HSEsol run on Pd4Cr(001) surface in I4/m, No. 87, 5.8 Å thick film (remark: not the ground state) finished: density of states within about 0.2 eV of the Fermi level = 0.394 states/eV per atom, spin polarisation near the Fermi level = 38.74 %, largest spin moment on one atom = 3.788 μB
GGA-PBEsol run on Sn4Cu2Ni(001) surface in C2/m, No. 12, 5.1 Å thick film (remark: doubtful) finished: density of states within about 0.2 eV of the Fermi level = 0.363 states/eV per atom
r²SCAN run on NbNi3 in P63/mmc, (0001) surface, 4.3 Å film finished: density of states within about 0.2 eV of the Fermi level = 0.467 states/eV per atom
HSE run on Zn2CaSr3 in P4mm, No. 99 finished: density of states within about 0.2 eV of the Fermi level = 0.660 states/eV per atom
MS-B86bl run on HfTiMoCo in F-43m, (110) surface, 6.6 Å film finished: density of states within about 0.2 eV of the Fermi level = 1.198 states/eV per atom
rVV10 run on PtSSe in Cm, No. 8 finished: density of states within about 0.2 eV of the Fermi level = 0.094 states/eV per atom
r²SCAN run on Al5CuCo2Ru2 in P4/mmm, No. 123 (remark: doubtful) finished: density of states within about 0.2 eV of the Fermi level = 0.316 states/eV per atom
DFT-LDA run on IrMoZrHf(110) surface in F-43m, No. 216, 11.5 Å thick film finished: density of states within about 0.2 eV of the Fermi level = 0.984 states/eV per atom
GGA-PBEsol run on Bi3In2Ca2(001) surface in C2/m, No. 12, 10.5 Å thick film finished: density of states within about 0.2 eV of the Fermi level = 0.470 states/eV per atom
r²SCAN run on Ga2AuPt2(100) surface in P4/mbm, No. 127, 3.7 Å thick film finished: density of states within about 0.2 eV of the Fermi level = 0.418 states/eV per atom
r²SCAN+rVV10 run on WSnS4 in Pmmn, sheet, 4 layers finished: density of states within about 0.2 eV of the Fermi level = 0.250 states/eV per atom
GGA-PBEsol run on Mg3Rh2Zn4 in C2/m, (001) surface, 7.7 Å film finished: density of states within about 0.2 eV of the Fermi level = 0.390 states/eV per atom